Computed values

A sheet of Y2Te2Se was studied in r²SCAN+D3(BJ)-ATM, where its ionization potential equals 6.04 eV. A (100)-oriented film of In3PAsSb (about 9 Å thick ({100} on the underlying tetragonal axes), with N for the outermost As) was studied in revPBE, where its work function equals 4.65 eV. Na substituting for Ca in CaMgF4 (P4/mmm) (1 in 4) was studied in MACE-MPA-0 (machine-learned potential), where its substitution energy equals 5.42 eV. Within SevenNet-0 (machine-learned potential), MgHg2 (I4/mmm) (remark: doubtful: it relaxed to a cell whose proportions differ from the given one's by over 8%) is found to have a formation energy of -0.12 eV per atom. In the lab, it shows a formation enthalpy of -60.5 kJ/mol (298 K, Knudsen effusion mass spectrometry).